Computed values

At the optB88-vdW level, Te_Se^{0} (site 1 of 4) in TaW3Se4Te4 (space group P3m1) (36-atom supercell) shows a density of states within about 0.4 eV of the Fermi level of 0.227 states/eV per atom.
According to r2SCAN, Ti3CN2 (space group P-3m1) has a density of states within about 0.4 eV of the Fermi level of 0.356 states/eV per atom.
At the PBEsol level, TaNbN (space group P3m1) shows a density of states within about 0.4 eV of the Fermi level of 0.420 states/eV per atom.
According to r2SCAN, HfZrN2 (space group P-6m2) has a density of states within about 0.4 eV of the Fermi level of 0.242 states/eV per atom.
At the GFN1-xTB (tight binding) level, ordered ZrW0.5Mo0.5S4 (space group P3m1) (remark: doubtful: it relaxed to a cell whose proportions differ from the given one's by over 8%) shows a density of states within about 0.4 eV of the Fermi level of 0.182 states/eV per atom.
According to PBE, Co4MnW3P4 (space group Pm) has a density of states within about 0.4 eV of the Fermi level of 0.710 states/eV per atom, a spin polarisation near the Fermi level of -1.82 %, a largest spin moment on one atom of 2.961 μB and an energy of mixing from CoWP and CoMnP in the Pnma structure of 20.27 meV/atom.
According to r2SCAN+SOC, ordered LuAl0.5Ga0.5B4 (space group Amm2) has a density of states within about 0.4 eV of the Fermi level of 0.121 states/eV per atom.
According to rSCAN, Rh_Cu^{0} in RhCuAl2 (space group P4/mmm) (32-atom supercell) has a density of states within about 0.4 eV of the Fermi level of 0.323 states/eV per atom.